* GeO2-covered Ge(001), O vacancy (charge 0; 2.6 Å into the amorphous GeO2 from the interface; nearest its centre are Ge at 1.5 Å, Ge at 1.6 Å and O at 2.5 Å) in a stack: PBEsol on HSE06 geometries (remark: atoms' shifts narrowly missed their lab check; one small model of the interface) initial-state Ge 2p binding-energy shift caused by the defect (one atom 1.5 Å from the defect's centre) 0.08 eV, initial-state Ge 2p binding-energy shift caused by the defect (one atom 1.6 Å from the defect's centre) 0.03 eV, initial-state O 1s binding-energy shift caused by the defect (one atom 2.5 Å from the defect's centre) -0.06 eV, initial-state O 1s binding-energy shift caused by the defect (one atom 2.6 Å from the defect's centre, the lower in value of 2 sorts there) 0.03 eV, initial-state O 1s binding-energy shift caused by the defect (one atom 2.6 Å from the defect's centre, the higher in value of 2 sorts there) 0.28 eV, initial-state O 1s binding-energy shift caused by the defect (one atom 2.8 Å from the defect's centre) -0.07 eV